First-principles data

[PBEsol ΔSCF on r2SCAN+rVV10 geometries] monoclinic HfO2(001) hydroxylated to 7.6 bridged OH groups/nm², S atom (bonded to 2 H, and to Hf of the surface; donating 2 H bonds to O) of intact adsorbed H2S, 0.95 nm⁻² coverage (remark: not checked against measurements): shift in S 2p3/2 core ionisation energy relative to sulfur attached to 2 H in H2S gas = -1.48 eV
[RPBE ΔSCF on r2SCAN+rVV10 geometries] clean TiN(100), S atom (in OS; bonded to O, and to Ti of the surface) of reacted SOCl2 (split into OS (on Ti) and 2 × Cl (on Ti)), 0.86 nm⁻² coverage (remark: not checked against measurements; other products may be lower): EB(S 2p3/2) + φ(adsorbate-free surface) − EB(S 2p3/2 of gaseous SOCl2, site bonded to O and 2 Cl) = -9.54 eV
[HSE06 ΔSCF on r2SCAN+rVV10 geometries] bare, unpassivated amorphous Al2O3, S atom (bonded to H and C, and to Al of the surface) of intact adsorbed EtSH, 0.90 nm⁻² coverage (remark: not checked against measurements; one small patch, and a learned potential made the glass; at best metastable, as a reacted form is lower): S 2p3/2 binding energy shift vs. S bound to H and C in gaseous EtSH = 1.23 eV
[r2SCAN ΔSCF on r2SCAN+rVV10 geometries] clean (100) facet of the cubic polymorph of TaN (distorted structure), S atom (in OS; bonded to O, and to Ta of the surface) of reacted SOCl2 (split into OS (on Ta) and 2 × Cl (on Ta)), 0.65 nm⁻² coverage (remark: not checked against measurements; the thin slab distorts; the surface is metastable, as it has a lower form; the slab is probably too thin, so it may be 0.4 eV off; other products may be lower): EB(S 2p3/2) + φ(adsorbate-free surface) − EB(S 2p3/2 of gaseous SOCl2, site bonded to O and 2 Cl) = -8.98 eV, initial-state part of the S 2p3/2 shift (relative to S bonded to O and 2 Cl in gaseous SOCl2, after adding the adsorbate-free surface's work function) = -5.43 eV, final-state (screening) part of the S 2p3/2 shift (relative to S bonded to O and 2 Cl in gaseous SOCl2, after adding the adsorbate-free surface's work function) = -3.55 eV
[r2SCAN ΔSCF on r2SCAN+rVV10 geometries] Ir(111), with a quarter layer of O in fcc hollows (2×2), S atom (bonded to 4 F, and to Ir of the surface) of intact adsorbed SF4, coverage 0.98 per nm² (remark: not checked against measurements; at best metastable, as a reacted form is lower): EB(S 2p3/2) + Φ(adsorbate-free surface) − EB(S 2p3/2 of S bonded to 4 F in gas-phase SF4) = -3.29 eV, initial-state S 2p3/2 binding energy shift (vs. S bound to 4 F in gaseous SF4, work function of the adsorbate-free surface added) = 0.95 eV, final-state (FS) term of the S 2p3/2 CLS (ref. S bound to 4 F in SF4 gas, adsorbate-free surface WF added) = -4.24 eV